Formula  Symmetry  Case  Method  Remark  Result
RuSi  #221  dissolved Sc, rich limits set by the pure elements or spontaneous vacancies, ignoring other compounds  PBEsol on r2SCAN geometries  the same calculation in r2SCAN missed its lab check  equilibrium activation energy for diffusion by the Si vacancy mechanism, relative to its most stable site (Ru-rich limit) 3.36 eV; activation energy for Si-vacancy-mediated diffusion at equilibrium under Si-rich conditions, referenced to the most stable site 4.28 eV
NbSi2  P6222  dissolved Cu, rich limits set by the pure elements or spontaneous vacancies, ignoring other compounds  r²SCAN  this method missed its lab check  equilibrium activation energy for diffusion by the Si vacancy mechanism, relative to its most stable site (Nb-rich limit) 2.48 eV; activation energy for Si-vacancy-mediated diffusion at equilibrium under Si-rich conditions, referenced to the most stable site 3.28 eV